[DFT (r2SCAN)] LaScGa in No. 129: PDOS(EF) of lanthanum 5d orbitals per eV per atom of La = 0.41, PDOS(EF) of lanthanum 4f orbitals per eV per atom of La = 0.045, PDOS(EF) of scandium 3d orbitals per eV per atom of Sc = 0.33, PDOS(EF) of gallium 4s orbitals per eV per atom of Ga = 0.009, PDOS(EF) of gallium 4p orbitals per eV per atom of Ga = 0.21